{"compound": "orthorhombic Mg2CdTe3", "space_group": "Cmc2_1, No. 36", "method": "PET-MAD-S 1.6+D3(BJ) (machine-learned potential)", "formation energy [eV/atom]": -0.89}
{"compound": "rhombohedral LaTiN2", "space_group": "R-3m, No. 166", "method": "HSE06", "lowest Γ-point phonon frequency excluding acoustic modes (imaginary reported as negative) [cm⁻¹]": 110.9}
{"compound": "orthorhombic CaN6", "space_group": "Fddd, No. 70", "method": "HSE06", "calculated band gap [eV]": 4.78}
{"compound": "tetragonal Nb2Pt", "space_group": "I4/mcm, No. 140", "expt.": "Nb2Pt (P42/mnm): band gap = 0 eV (a metal, no gap)", "method": "HISS+SOC", "calculated band gap [eV]": 0.00}